DFT results

compound; case; functional; result
second transition state in the aqueous cleavage of the Si-O bond of Si(OSi(OH)3)(OH)2-OSi(OH)3 (a cluster model of SiO2) by F⁻; "3 further explicit waters, etchant at 1 mol/L, associative path; at this point: Si-O breaks"; ωB97M-V/SMD//B3LYP-D4; "Si-O Wiberg bond order (bond to the leaving group) 0.18; partial charge on the central Si from IAO population analysis 1.96 e; IAO partial charge of the leaving oxygen atom -1.06 e"
the second transition state in the aqueous cleavage of the Si-O bond of Si(C3H7)(OH)2-OSiH3 (a cluster model of a low-k film or a silane's monolayer) by acid hydrolysis with H3O⁺; "3 further explicit waters, etchant at 1 mol/L, associative path; at this point: Si-O breaks and H transfer"; ωB97M-V/SMD//B3LYP-D4; "Si-O Wiberg bond order (bond to the leaving group) 0.27; partial charge on the central Si from IAO population analysis 1.79 e; IAO partial charge of the leaving oxygen atom -0.85 e"
second transition state in the aqueous cleavage of the Si-O bond of Si(OH)3-OSi(OH)3 (a cluster model of SiO2) by HF with acetic acid; "3 further explicit waters, etchant at 1 mol/L, its parts already together, associative path; at this point: H transfer"; ωB97M-V/SMD//B3LYP-D4; "Si-O Wiberg bond order (bond to the leaving group) 0.39; partial charge on the central Si from IAO population analysis 1.92 e; IAO partial charge of the leaving oxygen atom -0.92 e"
first intermediate in the aqueous cleavage of the Si-O bond of SiF3-OSi(OSiH3)3 (a cluster model of SiO2) by F⁻; "3 further explicit waters, etchant at 1 mol/L, associative path; at this point: adduct"; ωB97M-V/SMD//B3LYP-D4; "Si-O Wiberg bond order (bond to the leaving group) 0.68; partial charge on the central Si from IAO population analysis 2.04 e; IAO partial charge of the leaving oxygen atom -1.02 e"
third transition state in the aqueous cleavage of the Si-O bond of Si(OH)-O at a bridgehead of the cage Si(OSiH2O)3SiH (a cluster model of SiO2) by acid hydrolysis with H3O⁺; "3 further explicit waters, etchant at 1 mol/L, associative path; at this point: Si-O breaks and H transfer"; ωB97M-V/SMD//B3LYP-D4; "Si-O Wiberg bond order (bond to the leaving group) 0.33; partial charge on the central Si from IAO population analysis 1.90 e; IAO partial charge of the leaving oxygen atom -0.84 e"
first transition state in the aqueous cleavage of the Si-O bond of Si(CH(CH3)2)(OH)2-OSiH3 (a cluster model of a low-k film or a silane's monolayer) by HF; "3 further explicit waters, etchant at 1 mol/L, associative path; at this point: Si-F forms and H transfer"; ωB97M-V/SMD//B3LYP-D4; "Si-O Wiberg bond order (bond to the leaving group) 0.61; partial charge on the central Si from IAO population analysis 1.79 e; IAO partial charge of the leaving oxygen atom -1.04 e; Wiberg bond index of the forming Si–F bond 0.24"
second intermediate in the aqueous cleavage of the Si-O bond of Si(OH)-O at a corner of the prism Si6O9, on the edge between its two triangles, whose other corners bear H (a cluster model of SiO2) by HF2⁻; "3 further explicit waters, etchant at 1 mol/L, associative path; at this point: adduct"; ωB97M-V/SMD//B3LYP-D4; "Si-O Wiberg bond order (bond to the leaving group) 0.44; partial charge on the central Si from IAO population analysis 1.87 e; IAO partial charge of the leaving oxygen atom -0.97 e"
the second transition state in the aqueous cleavage of the Si-O bond of Si(C3H7)(OH)2-OSiH3 (a cluster model of a low-k film or a silane's monolayer) by OH⁻; "3 further explicit waters, etchant at 1 mol/L, associative path; at this point: Si-O breaks"; ωB97M-V/SMD//B3LYP-D4; "Si-O Wiberg bond order (bond to the leaving group) 0.24; partial charge on the central Si from IAO population analysis 1.77 e; IAO partial charge of the leaving oxygen atom -1.06 e"
the second intermediate in the aqueous cleavage of the Si-O bond of Si(OSiH3)(OH)2-OSiH3 (a cluster model of SiO2) by HF; "2 further explicit waters, etchant at 1 mol/L, associative path; at this point: adduct"; ωB97M-V/SMD//B3LYP-D4; "Si-O Wiberg bond order (bond to the leaving group) 0.39; partial charge on the central Si from IAO population analysis 1.93 e; IAO partial charge of the leaving oxygen atom -0.85 e; Wiberg bond order of the new Si–F bond 0.52"
3rd TS of Si-O scission in SiO2 wet etching (etchant H2SO4, water solvent, cluster model SiF3-OSi(OH)3); "3 further explicit waters, etchant at 1 mol/L, its parts already together, associative path; at this point: H transfer"; ωB97M-V/SMD//B3LYP-D4; "Si-O Wiberg bond order (bond to the leaving group) 0.41; partial charge on the central Si from IAO population analysis 1.96 e; IAO partial charge of the leaving oxygen atom -0.89 e"
second transition state for Si–O bond cleavage in Si(OH)F2-OSiH3 (SiO2 cluster model) by HCl in aqueous solution; "3 further explicit waters, etchant at 1 mol/L, its parts already together, associative path; at this point: Si-O breaks and H transfer"; ωB97M-V/SMD//B3LYP-D4; "Si-O Wiberg bond order (bond to the leaving group) 0.21; partial charge on the central Si from IAO population analysis 1.86 e; IAO partial charge of the leaving oxygen atom -0.88 e"
first transition state in the aqueous cleavage of the Si-O bond of Si(CH3)3-OSiH3 (a cluster model of a low-k organosilicate) by H2O2 (keeping its O-O bond); "3 further explicit waters, etchant at 1 mol/L, associative path; at this point: Si-O forms and 2 H transfers"; ωB97M-V/SMD//B3LYP-D4; "Si-O Wiberg bond order (bond to the leaving group) 0.45; partial charge on the central Si from IAO population analysis 1.50 e; IAO partial charge of the leaving oxygen atom -1.01 e; Wiberg bond index of the forming Si–O bond 0.37"
third transition state in the aqueous cleavage of the Si-O bond of SiF3-OSiH3 (a cluster model of SiO2) by water (helped by NH4⁺); "3 further explicit waters, etchant at 1 mol/L, associative path; at this point: H transfer"; ωB97M-V/SMD//B3LYP-D4; "Si-O Wiberg bond order (bond to the leaving group) 0.45; partial charge on the central Si from IAO population analysis 2.03 e; IAO partial charge of the leaving oxygen atom -0.89 e"
the first transition state in the aqueous cleavage of the Si-O bond of Si(OH)3-OSi(OH)3 (a cluster model of SiO2) by HF with H3PO4; "3 further explicit waters, etchant at 1 mol/L, its parts already together, associative path; at this point: Si-F forms and H transfer"; ωB97M-V/SMD//B3LYP-D4; "Si-O Wiberg bond order (bond to the leaving group) 0.68; partial charge on the central Si from IAO population analysis 1.93 e; IAO partial charge of the leaving oxygen atom -1.01 e; Wiberg bond index of the forming Si–F bond 0.21"
second intermediate in the aqueous cleavage of the Si-O bond of Si(OSiH3)2F-OSiH3 (a cluster model of SiO2) by water (helped by ethylenediamine); "3 further explicit waters, etchant at 1 mol/L, associative path; at this point: adduct"; ωB97M-V/SMD//B3LYP-D4; "Si-O Wiberg bond order (bond to the leaving group) 0.49; partial charge on the central Si from IAO population analysis 1.84 e; IAO partial charge of the leaving oxygen atom -1.01 e"
third intermediate in the aqueous cleavage of the Si-O bond of SiF2-O in the ring SiF2O(SiH2O)4 (a cluster model of SiO2) by water; "3 further explicit waters, in pure water, associative path; at this point: adduct"; ωB97M-V/SMD//B3LYP-D4; "Si-O Wiberg bond order (bond to the leaving group) 0.40; partial charge on the central Si from IAO population analysis 1.98 e; IAO partial charge of the leaving oxygen atom -0.86 e"